Relaxed structures from a DFT study of Mo(NH3)(PF3)4 adsorbed on Mo/N-terminated β-Mo2N(001)

They can include metastable forms and reference structures, such as a clean host or a free molecule. Learned potentials proposed many of the starting structures, and made any amorphous part.

A slab (F12H3Mo109N55P4), relaxed in rev-vdW-DF2 with the first 108 atoms held:
183
Lattice="12.7318 0 0 0 12.7318 0 0 0 30" pbc="T T F"
Mo 2.132 0 6
Mo 6.376 0 6
Mo 10.62 0 6
Mo 2.132 4.244 6
Mo 6.376 4.244 6
Mo 10.62 4.244 6
Mo 2.132 8.488 6
Mo 6.376 8.488 6
Mo 10.62 8.488 6
N 0.01 0 6.094
N 4.254 0 6.094
N 8.498 0 6.094
N 0.01 4.244 6.094
N 4.254 4.244 6.094
N 8.498 4.244 6.094
N 0.01 8.488 6.094
N 4.254 8.488 6.094
N 8.498 8.488 6.094
Mo 0.01 2.122 6.189
Mo 4.254 2.122 6.189
Mo 8.498 2.122 6.189
Mo 0.01 6.366 6.189
Mo 4.254 6.366 6.189
Mo 8.498 6.366 6.189
Mo 0.01 10.61 6.189
Mo 4.254 10.61 6.189
Mo 8.498 10.61 6.189
Mo 2.132 2.122 7.997
Mo 6.376 2.122 7.997
Mo 10.62 2.122 7.997
Mo 2.132 6.366 7.997
Mo 6.376 6.366 7.997
Mo 10.62 6.366 7.997
Mo 2.132 10.61 7.997
Mo 6.376 10.61 7.997
Mo 10.62 10.61 7.997
N 2.132 0 8.091
N 6.376 0 8.091
N 10.62 0 8.091
N 2.132 4.244 8.091
N 6.376 4.244 8.091
N 10.62 4.244 8.091
N 2.132 8.488 8.091
N 6.376 8.488 8.091
N 10.62 8.488 8.091
Mo 0.01 0 8.185
Mo 4.254 0 8.185
Mo 8.498 0 8.185
Mo 0.01 4.244 8.185
Mo 4.254 4.244 8.185
Mo 8.498 4.244 8.185
Mo 0.01 8.488 8.185
Mo 4.254 8.488 8.185
Mo 8.498 8.488 8.185
Mo 0.01 2.122 9.993
Mo 4.254 2.122 9.993
Mo 8.498 2.122 9.993
Mo 0.01 6.366 9.993
Mo 4.254 6.366 9.993
Mo 8.498 6.366 9.993
Mo 0.01 10.61 9.993
Mo 4.254 10.61 9.993
Mo 8.498 10.61 9.993
N 2.132 2.122 10.088
N 6.376 2.122 10.088
N 10.62 2.122 10.088
N 2.132 6.366 10.088
N 6.376 6.366 10.088
N 10.62 6.366 10.088
N 2.132 10.61 10.088
N 6.376 10.61 10.088
N 10.62 10.61 10.088
Mo 2.132 0 10.182
Mo 6.376 0 10.182
Mo 10.62 0 10.182
Mo 2.132 4.244 10.182
Mo 6.376 4.244 10.182
Mo 10.62 4.244 10.182
Mo 2.132 8.488 10.182
Mo 6.376 8.488 10.182
Mo 10.62 8.488 10.182
Mo 0.01 0 11.99
Mo 4.254 0 11.99
Mo 8.498 0 11.99
Mo 0.01 4.244 11.99
Mo 4.254 4.244 11.99
Mo 8.498 4.244 11.99
Mo 0.01 8.488 11.99
Mo 4.254 8.488 11.99
Mo 8.498 8.488 11.99
N 0.01 2.122 12.084
N 4.254 2.122 12.084
N 8.498 2.122 12.084
N 0.01 6.366 12.084
N 4.254 6.366 12.084
N 8.498 6.366 12.084
N 0.01 10.61 12.084
N 4.254 10.61 12.084
N 8.498 10.61 12.084
Mo 2.132 2.122 12.178
Mo 6.376 2.122 12.178
Mo 10.62 2.122 12.178
Mo 2.132 6.366 12.178
Mo 6.376 6.366 12.178
Mo 10.62 6.366 12.178
Mo 2.132 10.61 12.178
Mo 6.376 10.61 12.178
Mo 10.62 10.61 12.178
N 4.257 0.002 14.043
N 4.263 8.506 14.029
N 8.5 12.719 14.028
Mo 6.386 0.008 14.059
N 0.01 4.247 14.06
Mo 2.133 4.242 14.149
Mo 6.376 4.239 14.141
N 8.498 4.237 14.057
Mo 10.619 4.249 14.146
N 4.253 4.251 14.056
N 0.013 8.496 14.057
Mo 6.38 8.476 14.067
N 8.502 8.488 14.057
N 0.012 12.727 14.068
Mo 2.152 8.501 14.15
Mo 10.595 8.501 14.164
Mo 4.183 10.597 14.249
Mo 8.574 10.628 14.25
Mo 2.155 12.719 14.174
Mo 10.607 12.713 14.16
Mo 0.01 2.124 14.259
Mo 4.267 2.115 14.261
Mo 8.495 2.115 14.26
Mo 0.001 6.366 14.259
Mo 4.247 6.378 14.257
Mo 8.487 6.381 14.265
Mo 0.03 10.612 14.275
Mo 6.373 2.137 15.931
Mo 10.645 2.133 15.949
Mo 2.094 6.341 15.947
Mo 6.413 6.346 15.928
Mo 2.132 2.135 15.965
Mo 4.268 4.225 16.046
Mo 8.495 4.26 16.049
Mo 10.61 6.359 15.971
Mo 12.726 8.446 16.045
Mo 2.116 10.599 15.977
Mo 10.647 10.611 15.999
N 6.414 0.05 16.141
Mo 8.55 0.022 16.069
Mo 0.044 0.055 16.058
Mo 0.006 4.24 16.058
Mo 4.196 8.412 16.111
N 6.361 8.417 16.145
Mo 8.506 8.609 16.104
Mo 6.284 10.587 16.053
Mo 4.249 12.708 16.08
N 2.139 0.008 16.337
N 10.672 0.012 16.298
N 2.139 4.243 16.32
N 6.38 4.237 16.326
N 10.617 4.239 16.313
N 2.08 8.478 16.295
N 10.621 8.47 16.296
F 4.261 7.808 17.993
F 8.601 0.651 18.219
P 5.266 10.844 18.195
F 10.79 10.461 18.318
F 4.67 12.472 18.328
H 7.442 7.327 18.489
H 5.855 7.784 18.729
F 3.8 10.329 18.684
Mo 7.38 10.178 18.973
N 6.825 7.914 19.068
F 10.295 8.236 19.227
P 9.61 9.687 19.26
P 7.912 12.313 19.386
F 6.859 0.69 19.831
H 6.867 7.546 20.023
F 9.027 12.723 20.441
F 10.358 10.148 20.586
P 6.832 10.146 21.201
F 5.639 11.042 21.73
F 6.353 8.773 21.874
F 7.875 10.537 22.325

A slab (F12H3Mo109N55P4), relaxed in rev-vdW-DF2 with the first 108 atoms held:
183
Lattice="12.7318 0 0 0 12.7318 0 0 0 30" pbc="T T F"
Mo 2.132 0 6
Mo 6.376 0 6
Mo 10.62 0 6
Mo 2.132 4.244 6
Mo 6.376 4.244 6
Mo 10.62 4.244 6
Mo 2.132 8.488 6
Mo 6.376 8.488 6
Mo 10.62 8.488 6
N 0.01 0 6.094
N 4.254 0 6.094
N 8.498 0 6.094
N 0.01 4.244 6.094
N 4.254 4.244 6.094
N 8.498 4.244 6.094
N 0.01 8.488 6.094
N 4.254 8.488 6.094
N 8.498 8.488 6.094
Mo 0.01 2.122 6.189
Mo 4.254 2.122 6.189
Mo 8.498 2.122 6.189
Mo 0.01 6.366 6.189
Mo 4.254 6.366 6.189
Mo 8.498 6.366 6.189
Mo 0.01 10.61 6.189
Mo 4.254 10.61 6.189
Mo 8.498 10.61 6.189
Mo 2.132 2.122 7.997
Mo 6.376 2.122 7.997
Mo 10.62 2.122 7.997
Mo 2.132 6.366 7.997
Mo 6.376 6.366 7.997
Mo 10.62 6.366 7.997
Mo 2.132 10.61 7.997
Mo 6.376 10.61 7.997
Mo 10.62 10.61 7.997
N 2.132 0 8.091
N 6.376 0 8.091
N 10.62 0 8.091
N 2.132 4.244 8.091
N 6.376 4.244 8.091
N 10.62 4.244 8.091
N 2.132 8.488 8.091
N 6.376 8.488 8.091
N 10.62 8.488 8.091
Mo 0.01 0 8.185
Mo 4.254 0 8.185
Mo 8.498 0 8.185
Mo 0.01 4.244 8.185
Mo 4.254 4.244 8.185
Mo 8.498 4.244 8.185
Mo 0.01 8.488 8.185
Mo 4.254 8.488 8.185
Mo 8.498 8.488 8.185
Mo 0.01 2.122 9.993
Mo 4.254 2.122 9.993
Mo 8.498 2.122 9.993
Mo 0.01 6.366 9.993
Mo 4.254 6.366 9.993
Mo 8.498 6.366 9.993
Mo 0.01 10.61 9.993
Mo 4.254 10.61 9.993
Mo 8.498 10.61 9.993
N 2.132 2.122 10.088
N 6.376 2.122 10.088
N 10.62 2.122 10.088
N 2.132 6.366 10.088
N 6.376 6.366 10.088
N 10.62 6.366 10.088
N 2.132 10.61 10.088
N 6.376 10.61 10.088
N 10.62 10.61 10.088
Mo 2.132 0 10.182
Mo 6.376 0 10.182
Mo 10.62 0 10.182
Mo 2.132 4.244 10.182
Mo 6.376 4.244 10.182
Mo 10.62 4.244 10.182
Mo 2.132 8.488 10.182
Mo 6.376 8.488 10.182
Mo 10.62 8.488 10.182
Mo 0.01 0 11.99
Mo 4.254 0 11.99
Mo 8.498 0 11.99
Mo 0.01 4.244 11.99
Mo 4.254 4.244 11.99
Mo 8.498 4.244 11.99
Mo 0.01 8.488 11.99
Mo 4.254 8.488 11.99
Mo 8.498 8.488 11.99
N 0.01 2.122 12.084
N 4.254 2.122 12.084
N 8.498 2.122 12.084
N 0.01 6.366 12.084
N 4.254 6.366 12.084
N 8.498 6.366 12.084
N 0.01 10.61 12.084
N 4.254 10.61 12.084
N 8.498 10.61 12.084
Mo 2.132 2.122 12.178
Mo 6.376 2.122 12.178
Mo 10.62 2.122 12.178
Mo 2.132 6.366 12.178
Mo 6.376 6.366 12.178
Mo 10.62 6.366 12.178
Mo 2.132 10.61 12.178
Mo 6.376 10.61 12.178
Mo 10.62 10.61 12.178
N 8.49 0.002 14.044
N -0.001 4.249 14.042
N 8.507 4.241 14.006
N 0.003 8.477 14.045
N 4.255 8.489 14.036
N 8.511 8.496 13.997
N 0.012 0.005 14.056
N 4.254 0.001 14.068
Mo 10.629 -0.001 14.119
N 4.259 4.244 14.051
Mo 6.413 4.226 14.121
Mo 10.609 4.226 14.063
Mo 6.397 8.522 14.056
Mo 10.612 8.518 14.051
Mo 2.129 0.012 14.153
Mo 6.366 0.005 14.168
Mo 2.112 4.258 14.157
Mo 4.188 6.367 14.242
Mo 8.485 6.356 14.221
Mo 2.114 8.473 14.16
Mo 4.257 2.134 14.276
Mo 8.493 2.117 14.265
Mo 12.725 2.144 14.291
Mo 0.052 6.361 14.29
Mo 4.268 10.596 14.267
Mo 8.503 10.612 14.257
Mo 12.708 10.585 14.279
Mo 2.155 10.622 15.939
Mo 10.585 10.607 15.943
Mo 8.5 -0.001 16.025
Mo 2.165 2.109 15.954
Mo 6.374 2.108 15.975
Mo 10.604 2.121 16.029
Mo 2.132 6.37 15.953
Mo 6.393 6.39 15.964
Mo 6.407 10.607 15.978
Mo 0.007 12.695 16.044
N 10.619 4.217 16.143
Mo 4.236 4.292 16.066
Mo 8.444 4.293 16.111
Mo 10.593 6.366 16.091
Mo 4.219 8.444 16.061
Mo 8.45 8.38 16.058
N 6.32 8.528 16.123
N 10.6 8.549 16.14
Mo 4.244 12.721 16.059
Mo 0.047 4.249 16.174
N 6.318 4.211 16.212
Mo 0.018 8.503 16.171
N 6.38 0 16.33
N 2.153 4.25 16.297
N 2.131 8.489 16.3
N 2.124 12.729 16.334
N 10.616 12.693 16.264
F 10.668 2.1 17.945
F 0.011 4.173 18.066
F 12.676 8.635 18.08
F 4.572 5.238 18.278
F 4.52 7.795 18.254
F 6.878 10.173 18.294
P 10.352 6.484 18.378
Mo 8.028 6.616 18.364
P 8.132 4.245 18.53
P 5.683 6.527 18.509
P 8.065 9.008 18.649
F 9.356 9.992 18.713
F 6.847 3.384 19.028
F 9.135 3.646 19.622
F 11.277 6.098 19.637
F 5.2 6.524 20.071
F 7.76 9.317 20.236
N 8.04 6.517 20.649
H 7.207 6.043 21.007
H 8.863 6.019 21
H 8.041 7.46 21.048

A slab (F12H3Mo109N55P4), relaxed in rev-vdW-DF2 with the first 108 atoms held:
183
Lattice="12.7318 0 0 0 12.7318 0 0 0 30" pbc="T T F"
Mo 2.132 0 6
Mo 6.376 0 6
Mo 10.62 0 6
Mo 2.132 4.244 6
Mo 6.376 4.244 6
Mo 10.62 4.244 6
Mo 2.132 8.488 6
Mo 6.376 8.488 6
Mo 10.62 8.488 6
N 0.01 0 6.094
N 4.254 0 6.094
N 8.498 0 6.094
N 0.01 4.244 6.094
N 4.254 4.244 6.094
N 8.498 4.244 6.094
N 0.01 8.488 6.094
N 4.254 8.488 6.094
N 8.498 8.488 6.094
Mo 0.01 2.122 6.189
Mo 4.254 2.122 6.189
Mo 8.498 2.122 6.189
Mo 0.01 6.366 6.189
Mo 4.254 6.366 6.189
Mo 8.498 6.366 6.189
Mo 0.01 10.61 6.189
Mo 4.254 10.61 6.189
Mo 8.498 10.61 6.189
Mo 2.132 2.122 7.997
Mo 6.376 2.122 7.997
Mo 10.62 2.122 7.997
Mo 2.132 6.366 7.997
Mo 6.376 6.366 7.997
Mo 10.62 6.366 7.997
Mo 2.132 10.61 7.997
Mo 6.376 10.61 7.997
Mo 10.62 10.61 7.997
N 2.132 0 8.091
N 6.376 0 8.091
N 10.62 0 8.091
N 2.132 4.244 8.091
N 6.376 4.244 8.091
N 10.62 4.244 8.091
N 2.132 8.488 8.091
N 6.376 8.488 8.091
N 10.62 8.488 8.091
Mo 0.01 0 8.185
Mo 4.254 0 8.185
Mo 8.498 0 8.185
Mo 0.01 4.244 8.185
Mo 4.254 4.244 8.185
Mo 8.498 4.244 8.185
Mo 0.01 8.488 8.185
Mo 4.254 8.488 8.185
Mo 8.498 8.488 8.185
Mo 0.01 2.122 9.993
Mo 4.254 2.122 9.993
Mo 8.498 2.122 9.993
Mo 0.01 6.366 9.993
Mo 4.254 6.366 9.993
Mo 8.498 6.366 9.993
Mo 0.01 10.61 9.993
Mo 4.254 10.61 9.993
Mo 8.498 10.61 9.993
N 2.132 2.122 10.088
N 6.376 2.122 10.088
N 10.62 2.122 10.088
N 2.132 6.366 10.088
N 6.376 6.366 10.088
N 10.62 6.366 10.088
N 2.132 10.61 10.088
N 6.376 10.61 10.088
N 10.62 10.61 10.088
Mo 2.132 0 10.182
Mo 6.376 0 10.182
Mo 10.62 0 10.182
Mo 2.132 4.244 10.182
Mo 6.376 4.244 10.182
Mo 10.62 4.244 10.182
Mo 2.132 8.488 10.182
Mo 6.376 8.488 10.182
Mo 10.62 8.488 10.182
Mo 0.01 0 11.99
Mo 4.254 0 11.99
Mo 8.498 0 11.99
Mo 0.01 4.244 11.99
Mo 4.254 4.244 11.99
Mo 8.498 4.244 11.99
Mo 0.01 8.488 11.99
Mo 4.254 8.488 11.99
Mo 8.498 8.488 11.99
N 0.01 2.122 12.084
N 4.254 2.122 12.084
N 8.498 2.122 12.084
N 0.01 6.366 12.084
N 4.254 6.366 12.084
N 8.498 6.366 12.084
N 0.01 10.61 12.084
N 4.254 10.61 12.084
N 8.498 10.61 12.084
Mo 2.132 2.122 12.178
Mo 6.376 2.122 12.178
Mo 10.62 2.122 12.178
Mo 2.132 6.366 12.178
Mo 6.376 6.366 12.178
Mo 10.62 6.366 12.178
Mo 2.132 10.61 12.178
Mo 6.376 10.61 12.178
Mo 10.62 10.61 12.178
N 4.252 0.009 14.028
N 0.011 4.244 14.031
N 4.259 4.244 14.044
N 0.011 0.007 14.062
Mo 2.139 0.01 14.139
Mo 6.365 -0.001 14.13
Mo 2.134 4.236 14.059
N 8.501 4.239 14.072
N 0.011 8.486 14.06
Mo 2.131 8.5 14.144
N 4.254 8.488 14.051
Mo 6.375 8.48 14.145
N 8.5 8.482 14.061
N 8.499 12.729 14.061
Mo 10.622 0.005 14.16
Mo 6.35 4.249 14.175
Mo 10.64 4.245 14.167
Mo 10.623 8.483 14.151
Mo 0.012 2.125 14.274
Mo 4.23 2.118 14.286
Mo 8.494 2.119 14.263
Mo 0.001 6.354 14.271
Mo 4.255 6.356 14.264
Mo 8.491 6.357 14.261
Mo 0.021 10.614 14.269
Mo 4.249 10.616 14.262
Mo 8.495 10.607 14.254
Mo 2.153 6.372 15.94
Mo 6.403 10.601 15.948
Mo 6.385 2.107 15.969
Mo 10.585 2.116 15.957
Mo 2.215 2.152 16.025
Mo 6.389 6.375 15.967
Mo 10.604 6.371 15.964
Mo 4.26 8.506 16.039
Mo 2.115 10.609 15.961
Mo 10.62 10.605 15.962
Mo 4.267 4.196 16.111
Mo 8.479 4.233 16.067
Mo 12.689 4.208 16.068
N 2.099 4.274 16.13
Mo 8.494 8.49 16.058
Mo 12.724 8.493 16.054
Mo 4.256 12.688 16.062
Mo 8.513 12.721 16.06
Mo 12.719 12.717 16.059
N 2.12 0 16.274
N 6.373 4.25 16.343
N 10.582 4.241 16.327
N 2.129 8.506 16.296
N 6.371 8.49 16.319
N 10.612 8.487 16.321
N 6.382 12.724 16.268
N 10.617 12.728 16.338
F 2.323 6.29 18.213
F 0.178 3.913 18.297
F 4.267 12.234 18.268
H 6.212 3.923 18.61
F 0.376 1.532 18.819
F 4.723 6.274 18.877
Mo 3.521 3.012 19.027
P 3.426 5.332 19.036
P 1.262 2.848 19.1
H 6.359 2.389 19.165
N 5.835 3.262 19.299
P 3.843 0.739 19.352
F 2.721 12.57 20.006
H 6.077 3.6 20.237
F 5.056 0.336 20.312
F 2.971 6.052 20.389
F 0.492 3.174 20.464
P 3.425 3.013 21.322
F 2.897 1.754 22.127
F 4.819 3.172 22.099
F 2.631 4.081 22.168

A slab (F12H3Mo109N55P4), relaxed in rev-vdW-DF2 with the first 108 atoms held:
183
Lattice="12.7318 0 0 0 12.7318 0 0 0 30" pbc="T T F"
Mo 2.132 0 6
Mo 6.376 0 6
Mo 10.62 0 6
Mo 2.132 4.244 6
Mo 6.376 4.244 6
Mo 10.62 4.244 6
Mo 2.132 8.488 6
Mo 6.376 8.488 6
Mo 10.62 8.488 6
N 0.01 0 6.094
N 4.254 0 6.094
N 8.498 0 6.094
N 0.01 4.244 6.094
N 4.254 4.244 6.094
N 8.498 4.244 6.094
N 0.01 8.488 6.094
N 4.254 8.488 6.094
N 8.498 8.488 6.094
Mo 0.01 2.122 6.189
Mo 4.254 2.122 6.189
Mo 8.498 2.122 6.189
Mo 0.01 6.366 6.189
Mo 4.254 6.366 6.189
Mo 8.498 6.366 6.189
Mo 0.01 10.61 6.189
Mo 4.254 10.61 6.189
Mo 8.498 10.61 6.189
Mo 2.132 2.122 7.997
Mo 6.376 2.122 7.997
Mo 10.62 2.122 7.997
Mo 2.132 6.366 7.997
Mo 6.376 6.366 7.997
Mo 10.62 6.366 7.997
Mo 2.132 10.61 7.997
Mo 6.376 10.61 7.997
Mo 10.62 10.61 7.997
N 2.132 0 8.091
N 6.376 0 8.091
N 10.62 0 8.091
N 2.132 4.244 8.091
N 6.376 4.244 8.091
N 10.62 4.244 8.091
N 2.132 8.488 8.091
N 6.376 8.488 8.091
N 10.62 8.488 8.091
Mo 0.01 0 8.185
Mo 4.254 0 8.185
Mo 8.498 0 8.185
Mo 0.01 4.244 8.185
Mo 4.254 4.244 8.185
Mo 8.498 4.244 8.185
Mo 0.01 8.488 8.185
Mo 4.254 8.488 8.185
Mo 8.498 8.488 8.185
Mo 0.01 2.122 9.993
Mo 4.254 2.122 9.993
Mo 8.498 2.122 9.993
Mo 0.01 6.366 9.993
Mo 4.254 6.366 9.993
Mo 8.498 6.366 9.993
Mo 0.01 10.61 9.993
Mo 4.254 10.61 9.993
Mo 8.498 10.61 9.993
N 2.132 2.122 10.088
N 6.376 2.122 10.088
N 10.62 2.122 10.088
N 2.132 6.366 10.088
N 6.376 6.366 10.088
N 10.62 6.366 10.088
N 2.132 10.61 10.088
N 6.376 10.61 10.088
N 10.62 10.61 10.088
Mo 2.132 0 10.182
Mo 6.376 0 10.182
Mo 10.62 0 10.182
Mo 2.132 4.244 10.182
Mo 6.376 4.244 10.182
Mo 10.62 4.244 10.182
Mo 2.132 8.488 10.182
Mo 6.376 8.488 10.182
Mo 10.62 8.488 10.182
Mo 0.01 0 11.99
Mo 4.254 0 11.99
Mo 8.498 0 11.99
Mo 0.01 4.244 11.99
Mo 4.254 4.244 11.99
Mo 8.498 4.244 11.99
Mo 0.01 8.488 11.99
Mo 4.254 8.488 11.99
Mo 8.498 8.488 11.99
N 0.01 2.122 12.084
N 4.254 2.122 12.084
N 8.498 2.122 12.084
N 0.01 6.366 12.084
N 4.254 6.366 12.084
N 8.498 6.366 12.084
N 0.01 10.61 12.084
N 4.254 10.61 12.084
N 8.498 10.61 12.084
Mo 2.132 2.122 12.178
Mo 6.376 2.122 12.178
Mo 10.62 2.122 12.178
Mo 2.132 6.366 12.178
Mo 6.376 6.366 12.178
Mo 10.62 6.366 12.178
Mo 2.132 10.61 12.178
Mo 6.376 10.61 12.178
Mo 10.62 10.61 12.178
N 0.01 4.246 14.034
N 4.261 4.238 14.05
N 4.249 8.481 14.038
N 8.501 8.488 14.049
N 0.01 0.002 14.056
N 4.254 0.002 14.055
N 8.498 0.01 14.061
Mo 10.619 0.004 14.147
Mo 2.133 4.239 14.052
N 8.5 4.25 14.071
N 0.014 8.483 14.065
Mo 6.37 8.493 14.108
Mo 10.624 8.477 14.15
Mo 2.133 12.714 14.146
Mo 6.374 0.024 14.152
Mo 6.351 4.232 14.186
Mo 10.638 4.253 14.163
Mo 2.141 8.481 14.161
Mo 8.497 10.616 14.249
Mo 0.007 2.121 14.26
Mo 4.264 2.136 14.275
Mo 8.477 2.13 14.267
Mo 4.238 6.363 14.28
Mo 8.506 6.37 14.261
Mo 12.725 6.359 14.266
Mo 0.025 10.606 14.26
Mo 4.244 10.603 14.264
Mo 2.126 2.108 15.931
Mo 6.395 10.627 15.945
Mo 6.371 2.122 15.983
Mo 10.597 2.11 15.953
Mo 2.208 6.317 16.011
Mo 6.396 6.402 15.961
Mo 10.616 6.373 15.971
Mo 8.54 8.527 16.042
Mo 2.119 10.605 15.976
Mo 10.627 10.617 15.959
Mo 4.248 12.699 16.044
Mo 12.728 12.708 16.05
N 2.094 4.206 16.129
Mo 8.491 4.247 16.062
Mo 12.673 4.244 16.058
Mo 4.261 4.334 16.116
Mo 4.248 8.512 16.066
Mo 12.724 8.489 16.064
Mo 8.495 12.718 16.059
N 6.397 8.527 16.218
N 6.368 0.007 16.319
N 10.614 0 16.321
N 10.581 4.244 16.335
N 6.381 4.259 16.328
N 2.123 8.481 16.313
N 10.627 8.495 16.332
N 2.126 12.711 16.306
F 1.924 2.263 18.269
F 0.173 3.951 18.395
F 6.369 6.771 18.352
F 4.564 8.482 18.425
F 5.184 2.393 18.5
H 0.796 6.755 18.668
H 1.951 7.901 18.689
P 1.7 3.71 19.048
Mo 3.292 5.348 19.095
P 4.907 6.977 19.056
N 1.654 7.038 19.161
P 4.925 3.756 19.375
F 6.466 4.163 19.44
H 1.4 7.281 20.125
F 1.108 2.987 20.324
F 5.555 7.606 20.36
F 4.925 2.926 20.744
P 3.215 5.424 21.385
F 2.3 6.562 22.059
F 4.519 5.713 22.234
F 2.697 4.226 22.278
